{"formula": "(2×1)-reconstructed Ge(100) surface with each dimer atom capped by a single Br", "case": "etch step (*Ge)2(*GeBr)GeBr + HF(g) → (*Ge)2(*GeBr)GeF + HBr(g) (HF replacing Br), 1.28 nm² slab model", "xc": "r²SCAN+rVV10", "remark": "not checked against measurements", "reactant adsorption energy (negative if bound) [eV]": -0.30, "E_rxn (non-interacting products minus non-interacting reactants) [eV]": 0.51, "adsorbed product complex energy with respect to the isolated reactants [eV]": 0.29, "desorption energy of the gas-phase product [eV]": 0.23}
{"formula": "α-cristobalite SiO2(101) with 4.9 single silanols per nm²", "case": "reaction O-Ge(OEt)3* + H2O → O-Ge(OH)(OEt)2* + EtOH (co-reactant's ligand exchange; following O-H* + Ge(OEt)4 → O-Ge(OEt)3* + EtOH; the grafted Ge is bonded to one O of the surface), 1.63 nm² cell", "xc": "HSE06-D3(BJ)//r²SCAN+rVV10 with a CCSD(T) cluster correction", "remark": "not checked against measurements", "reactant adsorption energy (negative if bound) [eV]": -0.74, "E_rxn (non-interacting reactants to non-interacting products) [eV]": 0.39, "reaction energy ΔE from non-interacting reactants to adsorbed products, desorption not included [eV]": -0.45, "desorption energy of the gas-phase product [eV]": 0.85}
{"formula": "β-Si3N4(0001) with 6.0 NH2 and 6.0 NH per nm²", "case": "etch step (*N)2(*NH)Si(OCH3) + HF(g) → (*N)2SiF(OCH3)···*NH2 (HF adding across the Si-N back bond (to *NH)), 1.50 nm² cell", "xc": "RPBE//r²SCAN+rVV10", "remark": "not checked against measurements", "reactant adsorption energy (negative if bound) [eV]": -0.54}
{"formula": "H/Si(100)-(2×1) with one H at each end of every dimer", "case": "reaction Si-H* + Cu(hfac)(vtms) → Si-Cu(vtms)* + Hhfac (ligand exchange on a hydrogen-ended surface; vtms = vinyltrimethylsilane), lateral cell size 1.18 nm²", "xc": "r²SCAN+rVV10", "remark": "not checked against measurements", "reactant adsorption energy (negative if bound) [eV]": -0.81, "E_rxn (non-interacting reactants to non-interacting products) [eV]": 0.81, "reaction energy from separated reactants to separated products at the most favorable site found [eV]": 0.73, "reaction energy ΔE from non-interacting reactants to adsorbed products, desorption not included [eV]": 0.06, "desorption energy of the gas-phase product [eV]": 0.75}